DFT results

PtAuSe2 (P2/m) / DFT (LDA) / volume per atom: 21.5 A^3/atom
Ag2HgSiS4 (Pmn21, #31) / MACE-MPA-0 (machine-learned potential) / lowest q = 0 optical phonon frequency ν_opt (minus sign if imaginary): 23.07 cm^-1
La2YNi9 (R-3m, #166) / DFT-PBEsol / electronic density of states near the Fermi level (within about 0.4 eV): 0.965 states/eV per atom
BaTi2AlO6 (Cm, #8) / DFT-r2SCAN / formation energy from the elements: -3.13 eV atom⁻¹